When the InH2⁻ + AsH3⁺ ion-pair channel of gas-phase InH2(AsH3) under electron impact is calculated with r2SCAN-D4//ωB97X-D3(BJ) (remark: not checked against measurements), the thermochemical threshold energy at 0 K is 8.70 eV.

We ran DD-RSH-CAM on interstitial Na in BN [F-43m] (remark: the carriers may be the host's own; a lower state may be missing; this method missed its lab check) and found that its transition level above valence band (+1/0) is 5.27 eV and its transition level below conduction band (+1/0) is 1.27 eV.

We ran a mean-field microkinetic model on r2SCAN+rVV10//rev-vdW-DF2 (worse than guessing on published processes) on thermal atomic layer deposition of NiSi on Ni/Si-terminated NiSi(111) using Ni(Me-amd)2 followed by Si2H6 (doses: 10 Pa for 2 s then 100 Pa for 10 s, with 5 s purges, Me-amd: N,N'-dimethylacetamidinate) (remark: this model missed its lab check; growth from the precursor alone may be false; the precursor already loosens a ligand as it lands; the model has no sink for the precursor's carbon, so any that stays limits growth; saturation is unsure, as dense layers rebuild the surface; no growth of NiSi, with solid C favoured; that may be false, as this functional puts deposition too far uphill; not yet steady) and found that its net Ni growth per cycle (100 °C) is 0.0052 atoms/nm² and its net Si growth per cycle (100 °C) is 0.00 atoms/nm².

We ran r2SCAN on a Ga vacancy near the interface of Al2O3 on GaN(0001) (1.6 Å into GaN from interface 2, N-face GaN (000-1) / Al2O3, 4-fold N coordination) (remark: one site in one model; the defect moves or rebonds away from this site; the same calculation in HSE06 missed its lab check) and found that its transition level above valence band of GaN (+3/+2) is 0.45 eV and its transition level above valence band of GaN (+2/-1) is 0.79 eV.

We ran LAK on r2SCAN geometries on an O atom (bonded to 1 In and 3 Zn; to 1 In and 2 Zn without the defect; 3.98 Å from the defect) at interstitial H (charge +1; as a hydroxyl; nearest metals Zn at 2.3 Å, In at 2.6 Å, In at 2.7 Å, In at 2.8 Å and In at 2.9 Å) in In-Ga-Zn oxide (amorphous, 5:1:3 metal atomic ratio) (remark: such values missed their lab check; a learned potential made the glass) and found that its quadrupole coupling C_Q of ¹⁷O is -1.15 MHz.

We ran r2SCAN+rVV10 on the reaction Hf(NMe2)4 → Hf(NMe2)3* + NMe2* (dissociative adsorption) on bare InP(110) (1.47 nm² cell) (remark: not checked against measurements) and found that its adsorption energy before reaction (negative if bound) is -2.12 eV, its reaction energy (from the separated reactants to the product) is -1.10 eV and its reaction energy (from the separated reactants to the product, at the best site found) is -1.53 eV.

We ran ωB97M-V//ωB97X-D3(BJ) on Si(CH3)4 + Zn(C2H5)2 → Si(CH2CH3)(CH3)3 + Zn(C2H5)(CH3) (gas-phase ligand exchange) and found that its Eckart tunneling factor at the highest transition state (100 °C) is 1, its Eckart tunneling factor at the highest transition state (200 °C) is 1, its Eckart tunneling factor at the highest transition state (300 °C) is 1 and its Eckart tunneling factor at the highest transition state (400 °C) is 1.

When the gas-phase reaction Hf(OtBu)4 + H2O → Hf(OH)(OtBu)3 + tBuOH is calculated with transition-state theory on r2SCAN-D4//PBE0-D3(BJ) (remark: not checked against measurements; the saddle lies below the separated products; the reactants first form a complex; the barrier from the reactants' complex may be much higher), the log10 of the rate per molecule in s⁻¹ under 100 Pa of the co-reactant (200 °C) is 1.3, the log10 of the rate per molecule in s⁻¹ under 100 Pa of the co-reactant (300 °C) is 1.0 and the log10 of the rate per molecule in s⁻¹ under 100 Pa of the co-reactant (400 °C) is 0.9.